rutile titanium(IV) oxide
functional: DFT (r2SCAN)
remark: doubtful: it includes the strain energy of another functional's geometry
ΔE vs. anatase: 11.08 meV atom⁻¹

alpha-quartz silicon(IV) oxide
functional: rigid-ion Morse (force field)
ΔE vs. anatase: -271.7 meV atom⁻¹